{"formula": "GaAl3N2As2", "sg": "P3m1", "xc": "HSE06 hybrid DFT", "density of electronic states g(E) within roughly 0.4 eV on either side of the Fermi level [states/eV per atom]": 0.070}